DFT-PBEsol gives AgZnVO$_4$ (I-4, no. 82) (remark: without LO-TO splitting) a top optical phonon of 827 cm⁻¹.
DFT-PBEsol predicts that K$_6$OTe$_2$ (Fm-3m, no. 225) (remark: without LO-TO splitting) has a top optical phonon of 331 cm⁻¹.
EAM (force field) predicts that PtAu$_3$ (C2/m, no. 12) (biaxially strained by +2.4% in the (001) plane, cell otherwise fixed) (remark: without LO-TO splitting) has a top optical phonon of 113 cm⁻¹.
HSE12s gives In$_7$Zn$_2$ (P-31m, no. 162) (remark: without LO-TO splitting) a top optical phonon of 131 cm⁻¹.